Simulation summary

* La4RuSi in C2/c, #15: r2SCAN log moment slope with log volume 5.73, hydrostatic bulk modulus 34.1 GPa
* TlAuBr3 in Cmc2_1, #36: HSE06 theoretical band gap with spin-orbit coupling 0.00 eV
* Hf2Au in I4/mmm, #139: r2SCAN mean Bader basin volume (Hf) 17.3 Å³, mean Bader basin volume (Au) 24.7 Å³
* Sr2RhPt in Amm2, #38: r2SCAN elastic constant (C11) 104 GPa, elastic constant (C12) 18.8 GPa, elastic constant (C13) 43.8 GPa, elastic constant (C22) 77.3 GPa, elastic constant (C23) 36.1 GPa, elastic constant (C33) 67.0 GPa